Experiment gives ZrCl3 (trigonal, P-3m1) a formation enthalpy of -714.2 kJ/mol (298 K). According to revPBE+D3, ZrCl3 (space group P63/mcm) has a formation energy of -1.86 eV per atom. According to r2SCAN meta-GGA, CaLa₂Ni₈Pt intermetallic (space group R3̄m, no. 166) has a field gradient Vzz (Pt) of -39.6 ×10²¹ V/m² and a field gradient's asymmetry (Pt) of 0.00. According to r2SCAN shifted to the HSE06 gap, BaPdO(AsO₄) (space group C2/c, no. 15) has a direct absorption at 589 nm of 37 per μm. According to r2SCAN meta-GGA, SrLa2Ru (space group R3m) has a mean Bader basin volume (La) of 34.9 Å³ and a mean Bader basin volume (Ru) of 33.4 Å³. At the r2SCAN meta-GGA level, the 197Au Mössbauer spectrum of Ag₆Au₂Ga intermetallic (space group C2/m, no. 12) shows a quadrupole splitting (Au) of -0.30 mm/s, a field gradient Vzz (Au) of -2.81 ×10²¹ V/m² and a field gradient's asymmetry (Au) of 0.12. At the r2SCAN meta-GGA level, La₄SnSi₃ (lanthanum tin silicide) (space group Cm, no. 8) shows a net magnetic moment of 0.00 μB per atom. At the HSE06 + spin-orbit coupling level, holes in BaGaAlS₄ (barium gallium aluminum sulfide) (space group P4/nbm, no. 125) shows a Seebeck coefficient at 300 K (doping 1e+18 per cm³) of 566 μV/K, a Seebeck coefficient at 300 K (doping 1e+19 per cm³) of 373 μV/K, a Seebeck coefficient at 300 K (doping 1e+20 per cm³) of 205 μV/K and a Seebeck coefficient at 300 K (doping 1e+21 per cm³) of 69 μV/K. At the HSE06 + spin-orbit coupling level, SrInAlTe₄ (strontium indium aluminum telluride) (space group P4/nbm, no. 125) shows a undoped Seebeck coefficient (600 K) of -624 μV/K.